crystal	case	method	remark	result
Si(111), with one CH3 on each top Si atom	etch step (*Si)3Si(CH3) + HF(g) + H2O(g) → (*Si)2SiF(CH3) + *SiH + H2O(g) (HF breaking the Si-Si back bond, with H2O as the proton's relay), 1.15 nm² cell	transition-state theory on RPBE//r²SCAN+rVV10	r2SCAN+rVV10 missed its lab check on barriers	log10 of the rate constant in s⁻¹ for reaction from the adsorbed state at 25 °C -56.2; log10 of the rate constant in s⁻¹ for reaction from the adsorbed state at 250 °C -28.1
amorphous SiO2 with 4.1 OH per nm²	reaction O-H* + SiH3(NEt2) → O-SiH3* + HNEt2 (first ligand exchange), 1.45 nm² cell	transition-state theory on HSE06-D3(BJ)//r²SCAN+rVV10	r2SCAN+rVV10 missed its lab check on barriers; one patch of a glass that a learned potential made; the products lie above the transition state	base-10 logarithm of the rate constant (s⁻¹) at 100 °C, with an intermediate as the initial state 7.9; base-10 logarithm of the rate constant (s⁻¹) at 200 °C, with an intermediate as the initial state 8.8; base-10 logarithm of the rate constant (s⁻¹) at 300 °C, with an intermediate as the initial state 9.4; base-10 logarithm of the rate constant (s⁻¹) at 400 °C, with an intermediate as the initial state 9.8
otherwise bare Si(001)-2×1 with a single-atomic-layer Ge termination	reaction GeH2* → GeH* + H* (decomposition of an adsorbed fragment; the group's H moves to a surface Ge atom that is two bonds from its site) bridging the two atoms of one dimer (Ge and Ge), 2.36 nm² cell	transition-state theory on rev-vdW-DF2//r²SCAN+rVV10	r2SCAN+rVV10 missed its lab check on barriers; a lower path may exist; a state with two lone dangling bonds may have a lower, spin-polarized form	log10 of the rate constant in s⁻¹ at 400 °C 7.2; log10 of the rate constant in s⁻¹ at 600 °C 8.5; log10 of the rate constant in s⁻¹ at 800 °C 9.4; log10 of the rate constant in s⁻¹ at 1000 °C 10.0
hydroxylated monoclinic HfO2(-111), with 2.3 terminal OH and 2.3 bridging OH per nm²	reaction O-H* + TiCl4 → O-TiCl3* + HCl (first ligand exchange), 1.31 nm² cell	transition-state theory on rev-vdW-DF2//r²SCAN+rVV10	r2SCAN+rVV10 missed its lab check on barriers; a lower path may exist	log10 of the rate constant in s⁻¹ from the adsorbed state at 100 °C 7.5; log10 of the rate constant in s⁻¹ from the adsorbed state at 200 °C 8.4; log10 of the rate constant in s⁻¹ from the adsorbed state at 300 °C 9.0; log10 of the rate constant in s⁻¹ from the adsorbed state at 400 °C 9.4
Ge(100)-(2×1):Cl with one Cl on each dimer atom	etch step (*Ge)2GeCl2 + Cl(g) → (*Ge)GeCl3 + *Ge• (Cl• breaking the Ge-Ge back bond; once the site has reacted with 1 Cl2), 1.28 nm² cell	transition-state theory on r²SCAN+rVV10	this method missed its lab check on barriers; includes the strain of a crowded layer; semilocal DFT tends to lower or remove radicals' barriers; the path was followed in a higher electronic state	log10 of the rate constant (s⁻¹) from the adsorbed state at 25 °C 9.7; log10 of the rate constant (s⁻¹) from the adsorbed state at 250 °C 10.5; log10 of the rate constant (s⁻¹) from the adsorbed state at 600 °C 11.0
otherwise hydrogen-terminated 4H-SiC(0001) surface with steps one bilayer high	reaction PH3(g) → PH2* + H* (dissociative adsorption) at two neighbouring atoms of a step's edge (bare C and bare C), 2.62 nm² cell	transition-state theory on ωB97M-V//r²SCAN+rVV10	r2SCAN+rVV10 missed its lab check on barriers; a spin crossing wasn't calculated	log10 of the rate constant in s⁻¹ from the adsorbed state at 1100 °C 12.3; log10 of the rate constant in s⁻¹ from the adsorbed state at 1350 °C 12.4; log10 of the rate constant in s⁻¹ from the adsorbed state at 1600 °C 12.5